First-principles data

W native oxide, modeled as a-WO₃ with 4.1 OH/nm², reaction Ru(tmm)(CO)3 → Ru(tmm)(CO)2* + CO (Ru(tmm)(CO)3 = tricarbonyl(trimethylenemethane)ruthenium) at a full inhibitor layer of acetic acid (bound by AcOH + OH* → C2H3O2* + H2O; 3.4 per nm²), less one molecule per cell,, surface cell area 1.46 nm², p = 10 Pa / transition-state theory on r2SCAN+rVV10 (remark: not checked against measurements; from a constrained structure, not a true saddle; one patch of a glass that a learned potential made; with estimated vibrations) / lg(A/s⁻¹) for the forward reaction of the adsorbed reactant, T = 250 °C 13.0 / lg(k/s⁻¹) for the reaction starting from the adsorbed state, 250 °C -3.8
the reaction CH3N(CH2)CHC(CH2)O* + O* → CH2N(CH2)CHC(CH2)O* + OH* on Cu(111) / RPBE//rev-vdW-DF2 / energy barrier measured from the isolated adsorbed reactants 0.62 eV
originally adsorbate-free β-Si₃N₄(101̄0) following uptake of 9.1 Cl atoms nm⁻², reaction HCl(g) → Cl(surface) + 1/2 H2(g), 1.32 nm² surface cell / HSE06//r2SCAN+rVV10 (remark: not checked against measurements; a rebuilt layer, which a real surface needn't reach) / average reaction energy from zero to this coverage -0.52 eV
gas-phase reaction HfCpCl3 → HfCpCl2 + Cl / ωB97M-V//PBE0-D3(BJ) (remark: not checked against measurements) / molar enthalpy of reaction at 298 K 489.5 kJ/mol
amorphous HfO₂ surface bearing 6.7 OH groups per nm², reaction C4H4N* + H* → pyrrole at a full inhibitor layer of pyrrole (bound by pyrrole + OH* → C4H4N* + H2O; 3.3 per nm²), 1.19 nm² supercell / transition-state theory on r2SCAN+rVV10 (remark: this method missed its lab check on layers' densities and losses; one patch of a glass that a learned potential made; the loss may only thin the layer) / log₁₀ of the net reaction rate per surface site (s⁻¹) at 150 °C, side reactions ignored 5.3 / log₁₀ of the net reaction rate per surface site (s⁻¹) at 250 °C, side reactions ignored 7.4 / log₁₀ of the net reaction rate per surface site (s⁻¹) at 350 °C, side reactions ignored 8.7 / log₁₀ of the net reaction rate per surface site (s⁻¹) at 450 °C, side reactions ignored 9.4
the gas-phase reaction [AgH]2 → 2 AgH / ωB97M(2)//PBE0-D3(BJ) (remark: not checked against measurements) / dissociation enthalpy at 298 K 115.6 kJ/mol
clean β-Ga₂O₃(010) surface, C atom (in C5HF6O2; bonded to O and 2 C, and to O of the surface) of reacted hexafluoroacetylacetone (enol) (split into C5HF6O2 (on Ga and O) and H (on O)), areal coverage of 0.73 per square nanometer / r2SCAN ΔSCF on r2SCAN+rVV10 geometries (remark: not checked against measurements; the surface is metastable, as it has a lower form; other products may be lower) / BE(C 1s) minus that of C bonded to O and 2 C in H(hfac) gas with non-H neighbors at 1.23, 1.43 and 1.54 Å -0.27 eV / initial-state part of the C 1s shift (relative to C bonded to O and 2 C in gaseous Hhfac, 1.23, 1.43 and 1.54 Å from its heavy neighbours) 1.01 eV / final-state (screening) part of the C 1s shift (relative to C bonded to O and 2 C in gaseous Hhfac, 1.23, 1.43 and 1.54 Å from its heavy neighbours) -1.28 eV
gas-phase dissociative ionization e⁻ + FeCpCl(CO) → FeCp(CO)⁺ + Cl + 2 e⁻ / ωB97M-V//ωB97X-D3(BJ) (remark: not checked against measurements; a ground state's spin is unsure) / thermochemical threshold at 0 K 10.39 eV
the gas-phase reaction MgCp2(OH2) → MgCp2 + H2O / a collision-limit estimate on ωB97M(2)//PBE0-D3(BJ) (remark: not checked against measurements; at the collision or kT/h limit) / log10 of an upper bound on the high-pressure rate constant in s⁻¹ at 200 °C 13.0
4H-SiC(0001) with each outermost Si capped by one OH, surface O atom (bonded to C and Si; 1.1 Å below the adsorbate-free surface's top heavy atom) beside reacted F2 (split into F (on Si) and HF (with H from the slab, with no bond to the surface)), areal coverage of 1.02 per square nanometer / r2SCAN on r2SCAN+rVV10 geometries (remark: an idealized termination; other products may be lower) / ground-state partial charge on O from Bader analysis -1.35 e / final-state Bader charge of O, including the core-hole charge -0.81 e
the reaction TiCpCl2* + AlH3Cl* → TiHCpCl2* + AlH2Cl* on Al-terminated Al3Ti(110) / optB88-vdW//rev-vdW-DF2 (remark: the same calculation in rev-vdW-DF2 missed its lab check; only an estimate, as no saddle converged) / energy barrier measured from the isolated adsorbed reactants 0.34 eV
aqueous-phase scission of the Si-O linkage by HF with H₃O⁺ in the Si(CH₃)(OH)₂-OSi(OH)₃ cluster representing a low-κ organosilicate dielectric, 3 additional explicit water molecules, 1 M preassociated etchant, associative pathway / ωB97M-V/C-PCM//B3LYP-D4 (remark: this method missed its lab check; the change with temperature is unreliable) / log10 of the Eyring rate constant per bond (s⁻¹) at 80 °C and 1 M preassociated etchant 3.9